Simulation summary

Calculations on InNaTe$_2$ (space group I-42d) (temperature: 300, bands: hse06, carriers: electrons, doping: 19) with strained cells' stresses (r2SCAN+rVV10) yield an AMSET input longitudinal modulus of 27 GPa.
Calculations on Cd$_2$HgMg$_3$Sb$_{12}$ (space group C2) (temperature: 600, bands: hse06, carriers: holes, doping: 19) with strained cells' stresses (r2SCAN+rVV10) yield an AMSET input longitudinal modulus of 54 GPa.
Calculations on GeSi$_2$ (space group R-3) (temperature: 600, bands: hse06, carriers: electrons, doping: 21) with strained cells' stresses (r2SCAN+rVV10) yield an AMSET input longitudinal modulus of 150 GPa.
Calculations on Au2S (space group Pn-3m) (temperature: 600, bands: hse06, carriers: holes, doping: 19) with strained cells' stresses (r2SCAN+rVV10) yield an AMSET input longitudinal modulus of 87 GPa.
With strained cells' stresses (r2SCAN+rVV10), we obtain for SnTe (space group Pnma) (temperature: 300, bands: hse06, carriers: holes, doping: 19) an AMSET input longitudinal modulus of 46 GPa.
With strained cells' stresses (r2SCAN), we obtain for AgAuGaInSeTe$_3$ (space group P1) (temperature: 900, bands: hse06, carriers: holes, doping: 19) an AMSET input longitudinal modulus of 54 GPa.
With strained cells' stresses (r2SCAN+rVV10), we obtain for Se$_3$Sn$_2$ (space group Pnma) (temperature: 600, bands: hse06, carriers: electrons, doping: 19) an AMSET input longitudinal modulus of 48 GPa.
With strained cells' stresses (r2SCAN+rVV10), we obtain for SrCuScTe3 (space group Cmcm) (temperature: 600, bands: hse06, carriers: electrons, doping: 19) an AMSET input longitudinal modulus of 76 GPa.
Calculations on marcasite-type RuSb$_2$ with strained cells' stresses (r2SCAN) yield an AMSET input longitudinal modulus of 244 GPa.
Calculations on AgB$_2$CuSe$_4$ (space group P222$_1$) (temperature: 900, bands: hse06, carriers: electrons, doping: 19) with strained cells' stresses (r2SCAN) yield an AMSET input longitudinal modulus of 131 GPa.
With strained cells' stresses (r2SCAN+rVV10), we obtain for AsCdP (space group Pna2$_1$) (temperature: 300, bands: hse06, carriers: holes, doping: 19) an AMSET input longitudinal modulus of 92 GPa.
Calculations on CuOTl (space group I4/m) with strained cells' stresses (r2SCAN+U) yield an AMSET input longitudinal modulus of 35 GPa.
Calculations on In$_4$S$_3$ (space group C2/m) (temperature: 900, bands: hse06, carriers: holes, doping: 19) with strained cells' stresses (r2SCAN) yield an AMSET input longitudinal modulus of 21 GPa.
Calculations on AgCu$_3$O$_2$ (space group R-3m) (temperature: 600, bands: hse06, carriers: electrons, doping: 19) with strained cells' stresses (r2SCAN+U) yield an AMSET input longitudinal modulus of 102 GPa.
Calculations on GeSe$_4$Sn$_3$ (space group Pm) (temperature: 900, bands: hse06, carriers: electrons, doping: 19) with strained cells' stresses (r2SCAN+rVV10) yield an AMSET input longitudinal modulus of 57 GPa.
Calculations on Cu$_2$RbTaTe$_4$ (space group Ama2) (temperature: 300, bands: hse06, carriers: electrons, doping: 19) with strained cells' stresses (r2SCAN+rVV10) yield an AMSET input longitudinal modulus of 36 GPa.
With strained cells' stresses (r2SCAN+rVV10), we obtain for InSbTe (space group Pnma) (temperature: 600, bands: hse06, carriers: electrons, doping: 19) an AMSET input longitudinal modulus of 34 GPa.
With strained cells' stresses (r2SCAN), we obtain for AlAuCuInTe$_4$ (space group I-4) (temperature: 600, bands: hse06, carriers: electrons, doping: 19) an AMSET input longitudinal modulus of 79 GPa.
With strained cells' stresses (r2SCAN), we obtain for InO (space group I4/mmm) an AMSET input longitudinal modulus of 133 GPa.
Calculations on cinnabar HgTe (space group P3121) (temperature: 600, bands: hse06, carriers: holes, doping: 19) with strained cells' stresses (r2SCAN) yield an AMSET input longitudinal modulus of 27 GPa.
Calculations on schafarzikite-type O$_4$Sb$_2$Zn (temperature: 900, carriers: holes, doping: 19) with DFT (r2SCAN) yield an AMSET input longitudinal modulus of 79 GPa.
With strained cells' stresses (r2SCAN+rVV10), we obtain for GeIr$_4$LaSb$_9$Sn$_2$ (space group P1) (temperature: 300, bands: hse06, carriers: electrons, doping: 19) an AMSET input longitudinal modulus of 202 GPa.
With strained cells' stresses (r2SCAN+rVV10), we obtain for BiSe$_2$Tl (space group R-3m) (temperature: 600, bands: hse06, carriers: electrons, doping: 19) an AMSET input longitudinal modulus of 73 GPa.
Calculations on CdSb$_2$Zn (space group P2$_1$2$_1$2$_1$) (temperature: 300, bands: hse06, carriers: electrons, doping: 19) with strained cells' stresses (r2SCAN+rVV10) yield an AMSET input longitudinal modulus of 87 GPa.
Calculations on O$_3$Sc$_2$ (space group R-3c) (temperature: 900, bands: hse06, carriers: electrons, doping: 19) with strained cells' stresses (r2SCAN) yield an AMSET input longitudinal modulus of 308 GPa.
With strained cells' stresses (r2SCAN), we obtain for Cd2SnGeO6 (space group R3) (temperature: 300, bands: hse06, carriers: electrons, doping: 19) an AMSET input longitudinal modulus of 232 GPa.
With strained cells' stresses (r2SCAN), we obtain for MoSBr (space group F-43m) (temperature: 900, bands: hse06, carriers: electrons, doping: 19) an AMSET input longitudinal modulus of 107 GPa.
With strained cells' stresses (r2SCAN+rVV10), we obtain for As$_4$CdZn (space group P4$_1$) (temperature: 900, bands: hse06, carriers: holes, doping: 19) an AMSET input longitudinal modulus of 94 GPa.
Calculations on HgS (space group Pnma) (temperature: 600, carriers: electrons, doping: 19) with DFT (r2SCAN) yield an AMSET input longitudinal modulus of 33 GPa.
Calculations on CuO$_4$Tc (space group Cmcm) (temperature: 600, bands: hse06, carriers: holes, doping: 19) with strained cells' stresses (r2SCAN+U) yield an AMSET input longitudinal modulus of 61 GPa.
Calculations on GaGeO$_6$Sb (space group P4$_2$nm) (temperature: 300, bands: hse06, carriers: electrons, doping: 19) with strained cells' stresses (r2SCAN) yield an AMSET input longitudinal modulus of 394 GPa.
With strained cells' stresses (r2SCAN+rVV10), we obtain for STe$_3$ (space group P3$_1$21) (temperature: 600, bands: hse06, carriers: electrons, doping: 19) an AMSET input longitudinal modulus of 40 GPa.